{"compound": "wurtzite GaN", "space_group": "P63mc", "system": "Al on Ga's site next to interstitial N, charge +2, spin 1/2, about C1 symmetry, nucleus: Ga with 4 N at 1.89 to 2.06 Å, 2.84 Å from the atom with the most spin", "method": "DD-PBE0 on HSE06 geometries", "remark": "the isotropic part lacks core polarization", "isotropic ⁶⁹Ga hyperfine coupling a [MHz]": 71.1, "axial ⁶⁹Ga hyperfine coupling b (A∥ = a + 2b) [MHz]": 24.4}
{"compound": "monoclinic Ga2O3", "system": "Co at the Ga position, charge -1, spin 3/2, on the Ga site with 6 O at a mean 2.00 Å, about Cs symmetry, nucleus: Ga with 4 O at 1.81 to 1.87 Å, 3.34 Å from the atom with the most spin, mean of 2 alike", "method": "PBEsol on HSE06 geometries", "remark": "the isotropic part lacks core polarization", "isotropic ⁶⁹Ga hyperfine coupling a [MHz]": 3.54, "axial ⁶⁹Ga hyperfine coupling b (A∥ = a + 2b) [MHz]": 0.50}